{"compound": "Mo3 O12 V2", "space_group": "No. 1", "method": "r²SCAN+U", "density ρ [g cm⁻³]": 3.29}